First-principles data

Calculations on the transfer of one hydrogen atom from CH3CH(CH3)OH* to the surface, leaving CH3C(CH3)OH*, on Rh(111) initially covered with 1.9 Cp rings/nm² (slab area 1.57 × 10⁻¹⁴ cm² per cell) with rev-vdW-DF2 (remark: this method missed its lab check on clean surfaces' barriers) yield an activation barrier relative to the adsorbed reactant of 0.79 eV.

With optB88-vdW//rev-vdW-DF2, we obtain for the reaction HI* → H* + I* on Ir(111) precovered with 13.6 F per nm² (1.03 nm² cell) (remark: the same calculation in rev-vdW-DF2 missed its lab check on clean surfaces' barriers; an adsorbed state may be short-lived) an activation barrier relative to the adsorbed reactant of 0.29 eV.

Calculations on Hf(NH3)F3* → Hf(NH2)F3* + H* on Hf/N-terminated HfN(100) with RPBE//rev-vdW-DF2 (remark: the barrier may be too low, as DFT didn't follow the whole path) yield an activation barrier relative to the adsorbed reactant of 0.14 eV.

Calculations on the reaction SiH3CH3* → SiH2CH3* + H* on Si-terminated tetragonal MoSi2(112) precovered with 2.4 (CH3)3CN per nm² (1.65 nm² cell) with rev-vdW-DF2 (remark: this method missed its lab check on clean surfaces' barriers) yield an activation barrier relative to the adsorbed reactant of 1.19 eV, an Ea,rev (from separately adsorbed products) of 1.81 eV and an ETS − E(gas-phase reactant) of 0.89 eV.

Calculations on the reaction SiBr2Cl2* → SiBrCl2* + Br* on Si-terminated ZrSi2(021) (axes c < a < b) with RPBE//rev-vdW-DF2 (remark: DFT didn't follow the whole path; the reactant is unbound in this method, so this means little) yield an activation barrier relative to the adsorbed reactant of 0.53 eV.

Calculations on CHCCC* → CCCC* + H* on the Sc/Si-terminated ScSi(010) surface (lattice constants c < a < b) with RPBE//rev-vdW-DF2 yield an activation barrier relative to the adsorbed reactant of 1.50 eV.

Calculations on the reaction Mo(CH2CHCH2)Cp(CO)2* → Mo(CH2CHCH)Cp(CO)2* + H* on Mo(110) precovered with 4.6 NH per nm² (slab area 1.75 × 10⁻¹⁴ cm² per cell) with optB88-vdW//rev-vdW-DF2 (remark: the same calculation in rev-vdW-DF2 missed its lab check on clean surfaces' barriers; the barrier may be too high, as the path starts above the reactants' lowest state) yield an activation barrier relative to the adsorbed reactant of 1.19 eV, an ETS − E(gas-phase reactant) of -3.27 eV and an ETS(covered) − ETS(clean), both relative to the gas phase of 0.83 eV.

Calculations on CC(O)CHC(CF2)O* → CCCHC(CF2)O* + O* on θ-CuAl2(101) (Al/Cu-terminated) with rev-vdW-DF2 (remark: this method missed its lab check) yield an activation barrier relative to the adsorbed reactant of 0.80 eV.